We ran ωB97M-V without VV10//ωB97X-D3(BJ) on gaseous OsO3F (name: fluorotrioxoosmium) (remark: not checked against measurements) and found that its mean static electronic polarizability is 7.01 Å³.
When gaseous TaO(OH) (name: hydroxooxotantalum) is calculated with ωB97M-V without VV10//ωB97X-D3(BJ) (remark: not checked against measurements; spin-contaminated), the mean static electronic polarizability is 10.2 Å³.
When gaseous TeCl(SMe) (name: chloro(methanethiolato)tellurium) is calculated with ωB97M-V without VV10//ωB97X-D3(BJ) (remark: not checked against measurements), the mean static electronic polarizability is 13.5 Å³.
We ran ωB97M-V without VV10//ωB97X-D3(BJ) on gaseous AgF2 (name: silver difluoride) (remark: not checked against measurements) and found that its mean static electronic polarizability is 5.20 Å³.